DFT results

a-HfO2 functionalized with OH at 6.7 groups/nm², C atom (bonded to 2 H and 2 C; one of 2 alike) of intact adsorbed trimethyl(pyrrolidino)silane, 0.84 nm⁻² coverage | r²SCAN+rVV10 (remark: one small patch, and a learned potential made the glass) | bond length d(C-H) 1.09 Å | min. C-C bond distance 1.54 Å | length of the longest carbon–carbon bond 1.55 Å | height relative to the topmost heavy atom of the surface before adsorption -0.2 Å
diamond cubic elemental silicon, F–Ga defect pair (F_i–Ga_Si), most favourable atomic arrangement for each defect charge | DFT (r2SCAN) | lowest eigenvalue of the elastic dipole tensor in charge state 0 (positive for lattice expansion) 5.9 eV | P2 (q = 0), elastic dipole tensor eigenvalue with P1 ≤ P2 ≤ P3 (positive for expansion) 6.3 eV | largest principal value of the elastic dipole tensor in charge state 0 (positive for lattice expansion) 17.4 eV
isolated slab of 6 cation layers cleaved from bulk brookite TiO2 parallel to (001), 1 adsorbed NH3 per face per 50 Å² surface unit cell, indices based on a 9.2 × 5.4 × 5.1 Å unit cell | one-shot HSE06 on r²SCAN+rVV10 orbitals and geometries (remark: not checked against measurements) | E_surf (mean of both faces, relative to the crystal and free NH3 at 0 K) 0.74 J m-2 | [E(slab + n NH3) − E(bare slab) − n E(NH3)]/n -0.624 eV
amorphous phase of In-Ga-Zn-O with 2:2:1 cation stoichiometry, O atom (bonded to 2 In and 1 Zn; 3.54 Å from the defect) at interstitial H (charge +1; as a hydroxyl; nearest metals Ga at 2.5 Å, Zn at 2.6 Å, In at 2.8 Å, In at 2.8 Å and In at 3.0 Å) | LAK on r²SCAN geometries (remark: such values missed their lab check; a learned potential made the glass) | ¹⁷O quadrupolar coupling constant C_Q 4.32 MHz
a-In-Zn-O (cation ratio In:Zn = 1:1), O atom (bonded to 1 In and 3 Zn at 1.92 to 2.09 Å), quenched, defect-free, sample ID 3 | r²SCAN with semicore states (remark: such values missed their lab check; a learned potential made the glass) | ¹⁷O quadrupolar coupling constant C_Q -2.01 MHz
gas-phase dissociative electron attachment e⁻ + RuMe(CO)2 → Ru(CO)2⁻ + CH3 | PBE0-D3(BJ)//ωB97X-D3(BJ) (remark: not checked against measurements) | thermodynamic energy threshold E_thr at 0 K 0.86 eV
amorphous phase of In-Ga-Zn-O with 1:3:6 cation stoichiometry, Ga atom (with a share of the trapped electrons; neighbours O at 1.80, 1.81 and 1.83 Å; nearest metal Zn at 3.08 Å; 2.48 Å from the defect) at an O vacancy (charge 0; the missing O was bonded to 1 Ga and 3 Zn; nearest metals Zn at 1.4 Å, Zn at 1.6 Å, Zn at 2.0 Å, Ga at 2.5 Å and Zn at 2.9 Å) | HSE06 on r²SCAN geometries (remark: such values missed their lab check; a learned potential made the glass) | gallium-71 quadrupolar coupling C_Q 58.2 MHz | ηQ 0.27
amorphous phase of In-Ga-Zn-O with 4:2:3 cation stoichiometry, O atom (bonded to 1 In, 2 Ga and 1 Zn at 1.84 to 2.36 Å), quenched, defect-free, sample ID 1 | DFT (r2SCAN) (remark: such values missed their lab check; a learned potential made the glass; the sign means little, as η is near 1) | ¹⁷O quadrupolar coupling constant C_Q 3.47 MHz | ηQ 0.92
amorphous In-Ga oxide (In:Ga = 2:1), O atom (bonded to 3 In; 2.92 Å from the defect) at an O vacancy holding one H (charge -1; as H on metal; the missing O was bonded to 2 In and 1 Ga; nearest metals In at 1.4 Å, In at 1.9 Å, Ga at 2.2 Å, In at 3.4 Å and In at 3.4 Å) | DFT (r2SCAN) (remark: such values missed their lab check; a learned potential made the glass; metals trap two of the electrons, and in HSE06 such forms are almost never as stable as charge +1) | ¹⁷O quadrupolar coupling constant C_Q 2.93 MHz | ηQ 0.42
amorphous InGaZnO4 of low density (4.75 g/cm³), 11 O atoms (those within 4 Å of the defect) at an O vacancy holding one H (charge +1; as H on metal; the missing O was bonded to 1 Ga and 2 Zn; nearest metals Ga at 1.8 Å, Zn at 2.1 Å, Zn at 2.8 Å, In at 3.1 Å and Ga at 3.7 Å) | DFT (r2SCAN) (remark: not checked against measurements; a learned potential made the glass; without the cell's charged background, about 0.2 eV higher per unit of positive charge) | average initial-state O 1s core-level binding energy shift relative to the same atoms in the defect-free structure 0.21 eV
surface-bound CHCHCHCHC on aluminum-terminated θ-CuAl2(001) | optB88-vdW//rev-vdW-DF2 (remark: the same calculation in rev-vdW-DF2 missed its lab check) | energy of formation from CH4(g) and H2(g) 5.50 eV
Ti(NH3)I3(ads) on TiN(100) with N/Ti termination | rev-vdW-DF2 | d(Ti_ads–N_surf), shortest 1.95 Å | minimum Ti(ads)-Ti(surf) bond distance 3.00 Å | d(I_ads–Ti_surf), shortest 2.90 Å | d(N_ads–Ti_surf), shortest 2.59 Å | maximum Ti–I bond distance in the adsorbate 2.78 Å | r(Ti–N) within the adsorbate 2.34 Å